Computed values

Crystal, Symmetry, Case, Functional, V/N [Å³ per atom]
InGaAl2Sb4, P3m1, P3m1 order with 20% unlike pairs, DFT-PBEsol, 30.4